[PBEsol with spin–orbit coupling] Au₂Sr (Imma): phonon energy below which half of the resistivity at 77 K lies = 6.6 meV
[PBEsol with spin–orbit coupling] Ca₂GaPt₂ (C2/c): phonon energy below which half of the resistivity at 77 K lies = 11 meV
[PBEsol with spin–orbit coupling] IrSiZr (Pnma): phonon energy below which half of the resistivity at 77 K lies = 14 meV
[PBEsol with spin–orbit coupling] IrSi₂Zr₂ (P4/mbm): phonon energy below which half of the resistivity at 77 K lies = 15 meV
[r2SCAN] BBaPd₄ (Pnma): phonon energy below which half of the resistivity at 77 K lies = 9.7 meV
[r2SCAN] LaMgPd2P2 (P-3m1): phonon energy below which half of the resistivity at 77 K lies = 6.0 meV
[r2SCAN] MoNi₃ (Pmmn): phonon energy below which half of the resistivity at 77 K lies = 20 meV
[PBEsol with spin–orbit coupling] TaW₃ (P2/m): phonon energy below which half of the resistivity at 77 K lies = 19 meV
[PBEsol with spin–orbit coupling] HfN₃Y₂ (Immm): phonon energy below which half of the resistivity at 77 K lies = 16 meV
[r2SCAN] Y3Mg3RhCuZn (P-6): phonon energy below which half of the resistivity at 77 K lies = 12 meV
[r2SCAN] LaCo2B2 (I4/mmm): phonon energy below which half of the resistivity at 77 K lies = 13 meV
[PBEsol with spin–orbit coupling] Ga₆IrSr (P4/mmm): phonon energy below which half of the resistivity at 77 K lies = 9.7 meV
[r2SCAN] B₃Ru₂ (P6₃/mmc): phonon energy below which half of the resistivity at 77 K lies = 25 meV
[r2SCAN] Sc3SiSe2 (C2/c): phonon energy below which half of the resistivity at 77 K lies = 19 meV
[r2SCAN] Sr2Pd2In (C2/c): phonon energy below which half of the resistivity at 77 K lies = 9.8 meV
[r2SCAN] Heusler Cu₂GaSc: phonon energy below which half of the resistivity at 77 K lies = 8.8 meV
[r2SCAN] D023 TiAl3 (I4/mmm): phonon energy below which half of the resistivity at 77 K lies = 27 meV
[r2SCAN] AlTi3N2 (P63/mmc): phonon energy below which half of the resistivity at 77 K lies = 26 meV
[r2SCAN] AlB2-type B₂Mg: phonon energy below which half of the resistivity at 77 K lies = 33 meV
[r2SCAN] In₃La₃NiPt₂ (P6̄2m): phonon energy below which half of the resistivity at 77 K lies = 9.6 meV
[r2SCAN] Ba2Sb (I4/mmm): phonon energy below which half of the resistivity at 77 K lies = 5.3 meV
[r2SCAN] SrAg2InGa (Imm2): phonon energy below which half of the resistivity at 77 K lies = 6.8 meV
[r2SCAN] Sc₃Se₄ (Cmmm): phonon energy below which half of the resistivity at 77 K lies = 20 meV
[r2SCAN] AsInPd₅ (P4/mmm): phonon energy below which half of the resistivity at 77 K lies = 11 meV
[r2SCAN] As₂CaRu₂ (I4/mmm): phonon energy below which half of the resistivity at 77 K lies = 11 meV
[r2SCAN] Pt5AlP (P4/mmm): phonon energy below which half of the resistivity at 77 K lies = 6.4 meV
[r2SCAN] Ba₂Nb₅O₉ (P4/mmm): phonon energy below which half of the resistivity at 77 K lies = 23 meV
[r2SCAN] RuSi₂V₅ (P4̄m2): phonon energy below which half of the resistivity at 77 K lies = 27 meV
[PBEsol with spin–orbit coupling] HfZr2N (Cmc21): phonon energy below which half of the resistivity at 77 K lies = 16 meV
[r2SCAN] Be₁₃Er (Fm3̄c): phonon energy below which half of the resistivity at 77 K lies = 15 meV
[r2SCAN] GaPd (P2₁3): phonon energy below which half of the resistivity at 77 K lies = 12 meV
[r2SCAN] B₃V (C2/m): phonon energy below which half of the resistivity at 77 K lies = 32 meV